r²SCAN (our DFT code, on a learned potential's structure) run on a Σ13(320) grain boundary in Cu with C in hole 1 and O in hole 3 and C for its roomy atom finished: specific resistance = 1.712 fΩ m²
LDA (CP2K, on a learned potential's structure) run on Cu Σ5(210) GB with interstitial C (site 2) and substitutional S (large-volume site) finished: specific resistance = 0.81 fΩ m²
r²SCAN (our DFT code, on a learned potential's structure, transmission mesh ang: 130) run on a Σ11(332) grain boundary in Mo with C in hole 3 and C for its roomy atom and O for its tight atom finished: specific resistance = 1.655 fΩ m²
r²SCAN (our DFT code, on a learned potential's structure, cutoff ev: 500, lead ang: 30, mesh ang: 28, transmission mesh ang: 130) run on a Σ9(221) grain boundary in Mo, second form finished: specific resistance = 0.943 fΩ m²
r²SCAN (CP2K, on a learned potential's structure, mesh ang: 28, transmission mesh ang: 130) run on W Σ3(112) GB with interstitial P at site 1 finished: specific resistance = 1.285 fΩ m²
r²SCAN (our DFT code) run on Co Σ19(331) GB with O substituting for Co at the open site finished: specific resistance = 0.743 fΩ m²
r²SCAN (our DFT code, on a learned potential's structure, mesh ang: 28, transmission mesh ang: 130) run on (20-23) ruthenium grain boundary containing an interstitial oxygen impurity in cavity 1 finished: specific resistance = 0.715 fΩ m²
LDA (SIESTA, on a learned potential's structure, basis: double-ζ polarised, mesh ang: 30, reach ang: 12, transmission mesh ang: 130) run on Σ13(320) grain boundary in Mo with substitutional C at the loose site finished: specific resistance = 0.785 fΩ m²
LDA (CP2K, on a learned potential's structure) run on Ru (10-14) GB with N segregated to interstitial site 1 and O to interstitial site 3 finished: specific resistance = 0.723 fΩ m²
LDA (CP2K, on a learned potential's structure, grid ry: 600, mesh ang: 28, transmission mesh ang: 130) run on Ir Σ9(221) GB with F segregated to the spacious substitutional site finished: specific resistance = 0.841 fΩ m²
r²SCAN (CP2K, on a learned potential's structure, mesh ang: 28, transmission mesh ang: 130) run on Σ3(111) grain boundary in Cu, second form, with C for its roomy atom and its tight atom taken out, in a 5-fold cell finished: specific resistance = 0.452 fΩ m²
LDA (SIESTA, unrelaxed, basis: double-ζ polarised, mesh ang: 28, transmission mesh ang: 300) run on second structure of the Σ13(510) grain boundary in Cu finished: specific resistance = 0.146 fΩ m²
r²SCAN (CP2K, on a learned potential's structure, mesh ang: 28, transmission mesh ang: 130) run on Ru (11-23) grain boundary with interstitial S at sites 1 and 2, a vacancy at the loose site and substitutional O at the tight site finished: specific resistance = 0.919 fΩ m²
LDA (SIESTA, on a learned potential's structure, basis: double-ζ polarised, mesh ang: 28, transmission mesh ang: 130) run on Σ = 19 (331) grain boundary in Cu with S inserted into cavity 1 finished: specific resistance = 0.866 fΩ m²
r²SCAN (CP2K, on a learned potential's structure, mesh ang: 28, transmission mesh ang: 130) run on S-decorated Ru (11-23) grain boundary (interstitial site 2 + tight substitutional site) finished: specific resistance = 0.964 fΩ m²
LDA (CP2K, on a learned potential's structure, grid ry: 600, mesh ang: 28, transmission mesh ang: 130) run on Σ5(310) grain boundary in Mo with S at interstitial site 3 (2-fold supercell) finished: specific resistance = 0.875 fΩ m²